| Compound | Space group | System | Theory | Remark | Result |
|---|---|---|---|---|---|
| slab model of the orthorhombic Pca21 ZrO₂ (111) surface (free-standing, 6 cation layers) | - | polar direction c, 1×2 lateral cell, positive face capped with 2 OH⁻ and negative face with 2 H⁺, 2 Al atoms on the Zr sublattice and 1 vacant O site per 92 Å² cell, dopants confined to the outermost cation layer of the positive-polarity face | PBEsol on r²SCAN+rVV10 geometries | not checked against measurements; includes a lasting rearrangement of the host; sensitive to the arrangement of H | doping-induced shift of the vacuum level at the positive polar face relative to that at the negative polar face 0.06 eV |
| a shorted capacitor of polar (Pca21) Hf0.5Zr0.5O2 (001) between Ti-ended TiN(111) electrodes | - | 8 cation planes thick, ordered alloy, rock-salt TiN strained to fit the film, abrupt single-domain model, polarization counted from cubic fluorite, with 1/2 O added for each outermost cation at its top interface, at the top electrode | RPBE on r²SCAN+rVV10 geometries | the same calculation in r2SCAN+rVV10 missed its lab check; electrons in the film probably pin an interface's barrier; includes any change in the interface's bonding | Φn(P away from electrode) − Φn(P toward electrode) 0.26 eV |
| the reaction SiH2Cl2* → SiH2Cl* + Cl* on Ni-terminated δ-Ni2Si(100) (axes b < a < c) precovered with 5.7 Cl per nm² | - | 1.05 nm² cell | RPBE//rev-vdW-DF2 | the barrier may be too high, as the path starts above the reactants' lowest state | reverse Ea relative to isolated adsorbed products 0.86 eV; ETS relative to the gas-phase reactant 0.80 eV; transition-state destabilization relative to the clean surface, both energies referenced to the gas (positive = less stable) 1.13 eV |
| Al-Sc compound Al₂Sc | #227 | freestanding 0.8-nm-diameter nanowire oriented along the [110] direction, 15 atoms per unit cell, composition Al₁₀Sc₅ | RPBE on rescaled r²SCAN geometries | - | maximum atomic magnetic moment 0.39 Bohr magnetons; algebraically smallest magnetic moment on any atom (largest moment defined as positive) 0.00 Bohr magnetons; summed site magnetic moments Σm_i per 15-atom cell 1.33 Bohr magnetons |
| amorphous Ga-Zn oxide (Ga:Zn = 1:1) | - | O atom (bonded to 2 Ga and 2 Zn at 1.89 to 2.11 Å), defect-free, quenched sample 7 | DFT (r2SCAN) | such values missed their lab check; a learned potential made the glass | oxygen-17 quadrupolar coupling C_Q 2.63 MHz; electric field gradient asymmetry parameter 0.33 |
| AlN(0001) with a 3:4 ratio of adsorbed F to top-layer Al | - | C atom (bonded to 3 H and C; C-C 1.57 Å) of intact adsorbed ZnEt2, surface concentration Γ = 1.00 nm⁻² | r²SCAN ΔSCF on r²SCAN+rVV10 geometries | its lab check passed, but had no case like this; the slab has an unscreened polarization field; the slab's own field lowers the top's lines by roughly 0.55 eV against the substrate's; at best metastable, as a reacted form is lower; a bond of the surface opens | EB(C 1s) (adsorbate-free surface E_vac = 0, calibrated to one experimental line) 291.10 eV |
| stibnite Sb₂S₃ | #62 | niobium-for-antimony substitution, 4c site, 5-fold coordinated by sulfur, average site–S distance 2.70 Å | DD-RSH-CAM | - | PL FWHM (300 K, hole capture, initial charge +1) 0.34 eV |
| monoclinic HfO₂ | - | carbon-for-oxygen substitution complexed with a scandium-for-hafnium substitution, lowest-energy structure taken separately for each charge | DFT (r2SCAN) | not checked against measurements | ΔV_rel (q = +3, EF = EV) 3.3 Å^3; relaxation volume ΔV_rel of the +3 charge state, Fermi energy at the conduction band edge 5.9 Å^3; strain derivative of the defect formation energy, dE_f/dε, for biaxial tension in the (001) plane, q = +3, EF at the VBM -78 meV/%; linear coefficient of E_f(ε) for uniaxial stress in the [100] direction, ε > 0 in tension, charge state +3, εF at the VBM 29 meV/% |
| α-Al₂O₃ | #167 | germanium-for-aluminum substitution complexed with the oxygen vacancy, M_tot = 0 μ_B at q = +1, M_tot = 1 μ_B at q = 0 | HISS | this method missed its lab check | (+/0) thermodynamic transition level above the valence band edge 6.46 eV; (+/0) thermodynamic transition level below the conduction band edge 2.98 eV |
| Hf₀.₅Zr₀.₅O₂ with the monoclinic P21/c structure and dual cation substitution by Y (6.25%) and P (6.25%) | - | no applied stress, one SQS realization with cell contents Hf₁₄Zr₁₄Y₂P₂O₆₄ | r²SCAN+rVV10 | not checked against measurements | theoretical band-gap energy (counting any defect levels) 4.21 eV |
| SiO₂/4H-SiC structure with polar interfaces | - | Si atom (bonded to 3 C at 1.90 to 1.96 Å and 1 Si at 2.49 Å; 1.9 Å from the defect's centre; 6.4 Å into the 4H-SiC from the interface at the C face (000-1) of 4H-SiC) at a C vacancy (charge -2; 6.4 Å into the 4H-SiC from the interface at the Si face (0001) of 4H-SiC) in a stack | hybrid DFT (HSE06) | one small model of the interface | ground-state Si partial charge from intrinsic atomic orbitals 0.60 e |
| perovskite SrTiO₃/SrHfO₃ (001) superlattice | - | 3/1 layers, relaxed at zero stress, Pc, referred to pseudocubic axes, a ≤ b | DFT-LDA | not checked against measurements | unit-cell dimension a 3.899 Å; lattice parameter b 3.899 Å; lattice parameter c 3.905 Å; V_cell/Z 59.36 Å^3; mean bridging-anion bond angle between neighbouring octahedra 166.4 degrees; largest cell-angle deviation Δθ_max from 90° 0.1 degrees |
| molybdenum carbide Mo₂C | #60 | Sᵢ diffusion, kick-out ground state (S substituting for C, the C ejected), highest-energy transition state for diffusion along [001], 5 Mo and 2 C neighbours of S, Mo atoms pushed off their sites | DFT (r2SCAN) | - | closest S-Mo contact 2.17 Å; closest S-C contact 2.61 Å; distance from S to the nearest ideal Mo lattice site (vacant) 1.43 Å; sulfur hopping distance 1.70 Å |
| CuAl2 | I4/mcm | Co migration by the vacancy mechanism, starting from Co on Al's site and a vacancy of Al, whose lowest pair has Co moved to Cu's site | optB86b-vdW on r²SCAN geometries | not checked against measurements; the host rearranges differently round the pair and the lone vacancy | impurity–vacancy binding energy (positive if attractive) 0.59 eV |
| beta-Si₃N₄ | - | carbon-for-silicon substitution, M_tot = 0 μ_B at q = -2, M_tot = 1 μ_B at q = -3 | HISS | one charge is never the lowest (negative U); one vibration describes it poorly; the carrier changes its orbital on the way; from an extrapolated curve; such barriers missed their lab check, and real ones can be far lower | Marcus electron-capture barrier, q = -2 0.36 eV |
| Cu | #225 | atomic Br_ads on the (111) face, unreconstructed stepped (332) surface, 11.7 Å wide terraces, close-packed B steps with triangular microfacets, one Br at the terrace center every 7.6 Å parallel to the step, each bound to 2 terrace Cu | RPBE on rescaled PBEsol geometries | not checked against measurements | ΔE vs. lowest-energy terrace site 0.06 eV |